DFT results

crystal  space group  case  functional  remark  result
Zr4RuCu  Cmmm  +1% biaxial strain in the (100) plane  hybrid DFT (HSE06)  -  cell volume per atom 19 A^3/atom
monoclinic SbGaSe2Te  Cm, monoclinic  -  r2SCAN+D3(BJ)  without LO-TO splitting  ω_max(Γ) 218 1/cm